Computed values

monoclinic AlZn$_8$Mg$_3$ in Cm, no. 8, neutral antisite Al on the Zn sublattice (AlZn) (site 2 of 4), 36-atom cell, from the pure elements; DFT-LDA (remark: doubtful: it includes the strain energy of another functional's geometry); E$_{form}$ 0.26 eV
monoclinic Sc$_6$O$_5$ in C2/m, no. 12, neutral missing Sc atom (VSc) (site 1 of 2), 33-atom cell, O-rich; r2SCAN+rVV10; E$_{form}$ -4.63 eV
tetragonal NiFe$_2$V in P4/mmm, no. 123, neutral H interstitial ($\mathrm{H_{i}}$), 32-atom cell, from the pure elements; r2SCAN meta-GGA (remark: doubtful); E$_{form}$ 0.05 eV
tetragonal Sn$_9$La$_2$Mg in P4/mmm, no. 123, neutral missing La atom (VLa), 24-atom cell, from the pure elements; DFT (PBEsol); E$_{form}$ 2.86 eV
cubic Ni$_4$ScLa in F$\bar{4}$3m, no. 216, neutral missing Ni atom (VNi), 24-atom cell, from the pure elements; r2SCAN meta-GGA; E$_{form}$ 1.61 eV
monoclinic MoScO$_4$F in C2/m, no. 12, neutral interstitial F ($\mathrm{F_{i}}$), 28-atom cell, from the pure elements; DFT-LDA (remark: doubtful: it includes the strain energy of another functional's geometry); E$_{form}$ -0.68 eV
monoclinic ZnPd$_2$Pt$_5$ in C2/m, no. 12, neutral missing Pd atom (VPd), 32-atom cell, from the pure elements; DFT (PBEsol); E$_{form}$ 1.55 eV
tetragonal Sn$_2$HfSiO$_8$ in I$\bar{4}$m2, no. 119, neutral missing Sn atom (VSn) (8-fold site), 48-atom cell, from the pure elements; r2SCAN meta-GGA; E$_{form}$ 11.95 eV
orthorhombic Sc$_2$YO$_4$ in Cmcm, no. 63, neutral missing O atom (VO) (next to 4 Sc), 42-atom cell, from the pure elements; MACE-MPA-0 (machine-learned potential); E$_{form}$ 6.48 eV
rhombohedral Al$_2$Ti$_3$Hf$_2$C$_3$ in R$\bar{3}$m, no. 166, neutral antisite Al on the Ti sublattice (AlTi) (6-fold site), 40-atom cell, from the pure elements; r2SCAN+SOC (remark: doubtful: it includes the strain energy of another functional's geometry); E$_{form}$ 2.98 eV
monoclinic ordered InP$_{0.5}$Sb$_{0.5}$ in Pm, no. 6, neutral antisite In on the P sublattice (InP) (site 2 of 3), 24-atom cell, from the pure elements; PET-OMAD-S (machine-learned potential); E$_{form}$ 1.78 eV
trigonal ordered In$_{0.875}$Ga$_{0.125}$Se$_{0.75}$S$_{0.25}$ in P3m1, no. 156, neutral missing S atom (VS) (site 2 of 2), 48-atom cell, from the pure elements; HSE06+D3(BJ) (remark: doubtful: it includes the strain energy of another functional's geometry); E$_{form}$ 3.14 eV